Simulation summary

rev-vdW-DF2 gives IrH(PF3)4(ads) on Ir(111) (remark: some starts fell apart, so it may be short-lived) a max. Ir-P bond length (adsorbate) of 2.25 Å, a max. F-P bond length (adsorbate) of 1.58 Å and a d_Ir–H of the adsorbed species of 1.66 Å.